DFT results

1. sellaite (MgF2), Sr incorporated on the Mg sublattice (SrMg): r²SCAN Bader charge on Sr for defect charge state q = 0 1.70 e
2. Ge4Se3S (P-1), Sr on Ge's site, an ordered alloy, on the 2i site with 1 S + 2 Se neighbours at a mean 2.53 Å: r²SCAN+rVV10 Bader charge on Sr for defect charge state q = 0 1.49 e
3. ZnInGaO4 (R3m), Sr on In's site: r²SCAN Bader charge on Sr for defect charge state q = +1 1.60 e
4. SrF2(111), top Sr atom (originally bonded to 7 F) carrying 2 OiPr (the surface has 2 F fewer), 1.29 nm² cell: r²SCAN+rVV10 net Bader charge on the Sr atom 1.70 e, total ligand charge by Bader partitioning -1.64 e, outward atomic displacement of Sr 0.04 angstrom, shortest strontium–surface bond length 2.49 angstrom, number of remaining Sr–surface bonds 5
5. rhombohedral Bi2Te3 (#166), Sr incorporated on the Bi sublattice (SrBi): r²SCAN+rVV10 Bader charge on Sr for defect charge state q = -1 1.44 e